Formula  Symmetry  Functional  Calculated band gap [eV]
As1 Ca3 Ga1 O3  P63/mmc  DFT-HSE06  1.55
O5 Pb1 Ti2  Pmmn  evGW0@PBEsol  5.03